Simulation summary

According to r2SCAN, monoclinic ordered MgW<sub>0.5</sub>Mo<sub>0.5</sub>O<sub>4</sub> (space group C2, No. 5) (non-spin-polarized) has an atomic volume of 12.1 Å^3/atom.